First-principles data

[rev-vdW-DF2] Al2GaN3 [I4/mmm], fixed Sc2GaN3 cell: hole mass (harmonic mean over directions) = 0.753 m_e
[DFT (PBEsol)] CdI2-type PdTe2, -4.5% uniaxial strain parallel to [11-20]: mean transverse strain = 1.779 %